According to r²SCAN with spin-orbit coupling, by independent particles and with the shift to HSE06's gap, at long wavelengths, ordered Hf0.5Zr0.5OSe in No. 146 (gap: HSE06, wavelength: 589, thickness: 500) has a static refractive index (independent-particle approximation with spin-orbit coupling) of 2.72 and an independent-particle birefringence in the long-wavelength limit including SOC of 0.000. According to r²SCAN with spin-orbit coupling, by independent particles and with the shift to HSE06's gap, at long wavelengths, CaAc2HfS6 in No. 14 (gap: HSE06, wavelength: 589, thickness: 500) has a static refractive index (independent-particle approximation with spin-orbit coupling) of 2.43 and an independent-particle birefringence in the long-wavelength limit including SOC of 0.042. According to PBE with spin-orbit coupling, by independent particles and with the shift to HSE06's gap, at long wavelengths, ordered Cs0.5Rb0.5PbBr3 in No. 121 (gap: HSE06, wavelength: 589, thickness: 500) has a static refractive index (independent-particle approximation with spin-orbit coupling) of 2.19 and an independent-particle birefringence in the long-wavelength limit including SOC of 0.108. At the r²SCAN with spin-orbit coupling, by independent particles and with the shift to HSE06's gap, at long wavelengths level, GaAl2AsSe3 in Cm (gap: HSE06, wavelength: 589, thickness: 500) shows a static refractive index (independent-particle approximation with spin-orbit coupling) of 2.57 and an independent-particle birefringence in the long-wavelength limit including SOC of 0.025. According to r²SCAN with spin-orbit coupling, by independent particles and with the shift to HSE06's gap, at long wavelengths, ScTeCl in No. 59 (gap: HSE06, wavelength: 589, thickness: 500) has a static refractive index (independent-particle approximation with spin-orbit coupling) of 2.64 and an independent-particle birefringence in the long-wavelength limit including SOC of 0.579. According to PBE with spin-orbit coupling, by independent particles and with the shift to HSE06's gap, at long wavelengths, lead carbonate (PbCO3) in No. 160 (gap: HSE06, wavelength: 589, thickness: 500) has a static refractive index (independent-particle approximation with spin-orbit coupling) of 2.06 and an independent-particle birefringence in the long-wavelength limit including SOC of 0.279. At the PBE with spin-orbit coupling, by independent particles and with the shift to HSE06's gap, at long wavelengths level, lead magnesium niobate (Pb3MgNb2O9) in No. 164 (gap: HSE06, wavelength: 589, thickness: 500) shows a static refractive index (independent-particle approximation with spin-orbit coupling) of 2.58 and an independent-particle birefringence in the long-wavelength limit including SOC of 0.056. According to PBE with spin-orbit coupling, by independent particles and with the shift to HSE06's gap, at long wavelengths, LiZr2N3 in C2/m (gap: HSE06, wavelength: 589, thickness: 500) has a static refractive index (independent-particle approximation with spin-orbit coupling) of 3.02 and an independent-particle birefringence in the long-wavelength limit including SOC of 0.063.